HSE03 run on Y3Sc2Sb3 [P63/mcm], La substituting for Y, 5.56% La finished: DOS within ~0.4 eV of EF = 0.680 states/eV per atom
rVV10 run on NiPtS4 [P-1] finished: DOS within ~0.4 eV of EF = 0.363 states/eV per atom, polycrystalline shear modulus in the Voigt-Reuss-Hill approximation = 33.09 GPa, Young's modulus (Voigt–Reuss–Hill average) = 83.32 GPa, Poisson's ratio νH in the Hill approximation = 0.259
DFT-PBEsol run on AuSb3Sn4 [Pmn21], Li substituting for Sn (LiSn) (site 1 of 3), 1/16 substitution finished: DOS within ~0.4 eV of EF = 0.229 states/eV per atom
DFT-r2SCAN run on Zr3AlO [Cmcm], neutral O vacancy, 30-atom cell finished: DOS within ~0.4 eV of EF = 0.647 states/eV per atom